Computed values

crystal & system & theory & remark & Ga 1s binding energy shift in the initial-state approximation, relative to the Ga mean in the pristine film [eV] & initial-state Ga 1s core-level shift (CLS) from the same atom's binding energy in the pristine structure [eV] \\
\hline
reduced-density amorphous InGaZnO$_{4}$ (ρ = 5.53 g cm⁻³) & Ga atom (bonded to 4 O; 3.92 Å from the defect) at an O vacancy (charge 0; the missing O was bonded to 1 Ga and 3 Zn; nearest metals Zn at 1.7 Å, Ga at 1.8 Å, Zn at 2.2 Å, Zn at 3.3 Å and Zn at 3.5 Å) & r²SCAN & not checked against measurements; a learned potential made the glass; with the core hole its sign may differ & -0.06 & -0.09 \\